Computed values

[r2SCAN] Ga₂ScY in Amm2: elastic stiffness C11 = 134 GPa, elastic stiffness C12 = 56.2 GPa, elastic stiffness C13 = 39.0 GPa, elastic stiffness C22 = 116 GPa, elastic stiffness C23 = 48.5 GPa, elastic stiffness C33 = 148 GPa
[r2SCAN] WCr4Ir in F-43m: elastic stiffness C11 = 364 GPa, elastic stiffness C12 = 236 GPa, elastic stiffness C44 = 154 GPa
[r2SCAN] GdWO4Cl in C2/m: elastic stiffness C46 = 3.8 GPa
[r2SCAN] MgCaO₂ in Pmmn: elastic stiffness C11 = 273 GPa, elastic stiffness C12 = 68.4 GPa, elastic stiffness C13 = 63.9 GPa, elastic stiffness C22 = 244 GPa, elastic stiffness C23 = 77.2 GPa, elastic stiffness C33 = 285 GPa
[r2SCAN] Pt₂TaTi₅ in P4̄m2: elastic stiffness C11 = 269 GPa, elastic stiffness C12 = 107 GPa, elastic stiffness C13 = 114 GPa, elastic stiffness C33 = 335 GPa, elastic stiffness C44 = 72.5 GPa, elastic stiffness C66 = 74.2 GPa
[r²SCAN+rVV10] BaAs₂Se₄ in Cc: elastic stiffness C11 = 24.3 GPa, elastic stiffness C12 = 11.6 GPa, elastic stiffness C13 = 22.1 GPa, elastic stiffness C22 = 48.4 GPa, elastic stiffness C23 = 22.1 GPa, elastic stiffness C33 = 53.0 GPa
[r²SCAN+rVV10] C₃H₁₁NO₇P₂Zn in P1̄: elastic stiffness C45 = 2.3 GPa, elastic stiffness C46 = -2.7 GPa, elastic stiffness C56 = -0.2 GPa
[r2SCAN] CaCoGa3 in C2/m: elastic stiffness C11 = 141 GPa, elastic stiffness C12 = 47.9 GPa, elastic stiffness C13 = 49.5 GPa, elastic stiffness C22 = 144 GPa, elastic stiffness C23 = 53.6 GPa, elastic stiffness C33 = 140 GPa